Computed values

Compound & Space group & System & Method & Result \\
\hline
InGaAlN$_3$ & P3m1 & +2.4% [0001] uniaxial strain & PET-MAD-S 1.6 (machine-learned potential) & E$_{strain}$ 6.624 meV atom⁻¹; uniaxial stress (tension positive) 7.239 GPa \\
TbCo2Sn2 & P4/nmm & - & GGA-PBE & atomic volume 19.3 Å³ per atom \\
VNbO$_4$ & Cmmm & biaxial ε$_∥$ = +1%, (100) plane & GGA-PBE & electronic DOS in a window of about ±0.2 eV centered on the Fermi energy 0.583 states/eV per atom; spin polarization near E$_F$ 87.40 %; maximum site-projected spin moment 1.645 μB; E$_{strain}$ 2.906 meV atom⁻¹; average in-plane normal stress (+ tensile, − compressive) 4.311 GPa \\
SnGe & P63mc & - & revTPSS & atomic volume 28.9 Å³ per atom \\